Simulation summary

[r²SCAN+rVV10 shifted to the HSE06 gap] C17H15NO3 [P-1]: onset of direct absorption at 1 per μm = 3.29 eV, theoretical onset above band gap = 0.15 eV, onset of direct absorption at 10 per μm = 3.31 eV, direct absorption at 589 nm = 0.00 per μm, efficiency of an ideal solar cell 0.5 μm thick by direct absorption = 2.2 %
[r2SCAN] Ba3P6O6N8 [P-3]: electrons per atom (filled shells, Ba 5p) = 6.0, band centre from the valence band top (filled shells, Ba 5p) = -11.38 eV, electrons per atom (filled shells, P 3p) = 1.4, band centre from the valence band top (filled shells, P 3p) = -6.69 eV, electrons per atom (filled shells, O 2p) = 5.1, band centre from the valence band top (filled shells, O 2p) = -3.61 eV
[r2SCAN] Co8IrS8 [Fm-3m]: permittivity at 633 nm (ε1) = 9.3, permittivity at 633 nm (ε2) = 27
[r²SCAN+rVV10] La3Se2S [Immm]: electrons per atom (filled shells, La 5d) = 2.1, electrons per atom (filled shells, La 4f) = 0.2, band centre from the Fermi level (filled shells, La 4f) = -2.31 eV, electrons per atom (filled shells, Se 4p) = 4.4, band centre from the Fermi level (filled shells, Se 4p) = -4.43 eV, electrons per atom (filled shells, S 3p) = 4.5
[r2SCAN] melilite-type Eu2Be2SiO7: site moments (Eu) = 5.96 μB
[r²SCAN+rVV10] monoclinic gallium(II) telluride [C2/m]: band centre from the valence band top (filled shells, Te 5p) = -2.76 eV
[r²SCAN+rVV10] Rb3Os2Br9 [P63/mmc]: mean electron effective mass = 3.30 electron masses
[r²SCAN with spin–orbit coupling] CsSnBrCl2 [I4/mcm]: valence spin splitting = 0.00 meV, valence spin splitting coefficient α = 0.00 eV Å, conduction spin splitting = 0.00 meV, conduction spin splitting coefficient α = 0.00 eV Å
[r2SCAN] Ti-Cr-Mn compound TiCrMn2 [Fm-3m]: states at the Fermi level = 0.89 per eV per atom
[r²SCAN+rVV10] SbPS4 [P21/m]: electrons per atom (filled shells, Sb 5s) = 1.9, band centre from the valence band top (filled shells, Sb 5s) = -8.37 eV, electrons per atom (filled shells, Sb 5p) = 2.3, electrons per atom (filled shells, P 3p) = 2.8, electrons per atom (filled shells, S 3p) = 4.5, band centre from the valence band top (filled shells, S 3p) = -2.81 eV
[r2SCAN] Ti3SiCN [P-3m1]: shear modulus = 148 GPa, Young's modulus = 358 GPa, Poisson ratio = 0.21, density = 4.70 g/cm³, hydrostatic bulk modulus = 205 GPa, universal anisotropy index = 0.07
[r²SCAN+rVV10] PuSb2 (plutonium diantimonide) [Cmce] (remark: One compound that might be among its lowest competing phases, Pu2Sb5 (structure by analogy, space group P2_1/m, with 28 atoms in its primitive cell), went uncalculated, so the energy above the hull may be too low): energy above hull = 0.0 meV/atom
[r²SCAN+rVV10] InSeBr [C2/m]: volume = 31 Å³ per atom
[r2SCAN] Sc5NSe4 [I4/m]: volume = 19 Å³ per atom
[r²SCAN+U] barium molybdenum fluoride BaMoF5 [C2/c]: field gradient Vzz (Ba) = -5.24 ×10²¹ V/m², field gradient's asymmetry (Ba) = 0.79, quadrupole coupling size (Ba) = 29.9 MHz, highest NQR line (Ba) = 16.5 MHz, field gradient Vzz (Mo) = 10.3 ×10²¹ V/m², field gradient's asymmetry (Mo) = 0.90
[r2SCAN] SrPt3Ga4 [P4/mmm]: formation energy = -0.8 eV per atom